Calculated properties

ThMoB$_{4}$ (Cmmm, No. 65) | r²SCAN | magnetization 0.056 T | spin polarization at E$_{F}$ 16 %
ZrNbAs (Pnma, No. 62) | r²SCAN (remark: metallic, and in good metals electrons carry most of the heat) | B/G 1.79 | speed of sound (longitudinal) 6.08 km/s | transverse elastic wave velocity v$_{t}$ 3.44 km/s | average sound velocity 3.83 km/s | Θ$_{D}$ 432 K | κ$_{min}$ 1.0 W/(m·K)
Ca$_{2}$IrO$_{4}$ (I4$_{1}$/acd, No. 142) | r²SCAN | calculated band gap 0.00 eV
HfVCo (Imma) | r²SCAN | magnitude of e²qQ/h at the V site 1.20 MHz | highest V NQR frequency 0.245 MHz | V$_{zz}$(Co) -1.88 ×10²¹ V/m² | Co-site field-gradient asymmetry parameter 0.74 | magnitude of e²qQ/h at the Co site 19.1 MHz | highest Co NQR frequency 3.85 MHz
Ti$_{2}$NiP (P2$_{1}$/m, No. 11) | r²SCAN | imaginary part of the interband dielectric function at 3 eV 18 | imaginary part of the interband dielectric function at 5 eV 9.7
Mg$_{4}$RhGa (I4/mcm, No. 140) | r²SCAN | average QTAIM charge of Mg 1.35 e | average QTAIM charge of Rh -3.44 e | average QTAIM charge of Ga -1.95 e
LaIrSiH (P4/nmm, No. 129) | r²SCAN | L* 72 | a* coordinate in CIELAB color space -4 | yellowness (b*) 2 | CIE 1976 a,b chroma 5
HfMoO$_{4}$ (C2/m, No. 12) | r²SCAN+U | pressure derivative of the band gap -4.4 meV/GPa | calculated volumetric deformation potential of the energy gap 0.99 eV | calculated logarithmic volume derivative of the minimum direct bandgap 0.90 eV | logarithmic volume derivative of the magnetic moment 0.28 | bulk modulus 226 GPa
LiGd2RuO6 (P21/c) | r²SCAN | valence-band separation E$_{v1}$ − E$_{v2}$ within the VBM spin channel 0.00 eV
Ge$_{2}$TeSe (R3m, No. 160) | r²SCAN+rVV10 | 4s orbital population per Ge atom (occupied states) 1.8 | centre of gravity of the occupied Ge 4s states with respect to the top of the valence band -7.64 eV | 4p orbital population per Ge atom (occupied states) 2.1 | 5s orbital population per Te atom (occupied states) 1.7 | centre of gravity of the occupied Te 5s states with respect to the top of the valence band -11.98 eV | 5p orbital population per Te atom (occupied states) 4.0
Li$_{2}$SnF$_{6}$ (P$\bar{3}$1m, No. 162), Sn-119 Mossbauer data | r²SCAN | δ$_{IS}$ (Sn, rel. to CaSnO$_{3}$ or SnO$_{2}$) -0.34 mm/s | Mössbauer quadrupole splitting of tin 0.11 mm/s | V$_{zz}$(Sn) -1.32 ×10²¹ V/m² | Sn-site field-gradient asymmetry parameter 0.00
Zr$_{4}$NbGa$_{3}$ (I4/mcm, No. 140) | r²SCAN | 4d orbital population per Zr atom (occupied states) 3.0 | barycentre of the filled part of the Zr 4d band referenced to the Fermi energy -1.51 eV | 4d orbital population per Nb atom (occupied states) 4.3 | barycentre of the filled part of the Nb 4d band referenced to the Fermi energy -1.76 eV | 4s orbital population per Ga atom (occupied states) 1.1 | barycentre of the filled part of the Ga 4s band referenced to the Fermi energy -6.58 eV